DFT results

formula & symmetry & system & functional & result \\
\hline
LiScPb₂O₆ & R3, no. 146 & -0.8% [112̄0] uniaxial strain & MACE-MPA-0 (machine-learned potential) & volume 13.1 Å³/atom \\
Y₂Pt₂In & Immm, no. 71 & - & mBEEF & energy of formation -1.18 eV/atom \\
W₄Ru₃ & R3m, no. 160 & - & HSE06 hybrid DFT & density of states within about 0.2 eV of the Fermi level 0.527 states/eV per atom \\
MgCd₃SSe₃ & R3m, no. 160 & +2% biaxial strain parallel to (0001), zero out-of-plane strain & HSE06 hybrid DFT & mean distance to the nearest neighbour 2.619 Å; shortest distance from Mg to its first shell of neighbours 2.603 Å; longest distance from Mg to its first shell of neighbours 2.632 Å \\
AgMg₂GaS₄ & I4̄2m, no. 121 & - & DFT (PBEsol) & bulk modulus 64 GPa \\
MgSi₂O₅ & Cmcm, no. 63 & keeping the MgTi₂O₅ lattice & r2SCAN+rVV10 & computed smallest direct gap 3.788 eV \\
Ba3Mg3AsP2H3 & R3 & - & r2SCAN meta-GGA & mean electron mass 0.42 m_e \\
Mg₄Zn₂GeO₈ & I4/mmm, no. 139 & - & r2SCAN+D3(BJ)-ATM & static permittivity 10.6 \\